Calculated properties

1. orthorhombic NbTaO5 (Pmm2), +2% biaxial strain in the (001) plane: PBEsol electron band mass 0.53 m_0
2. hexagonal Pb3Si (P63mc): PBE E_form 0.40 eV per atom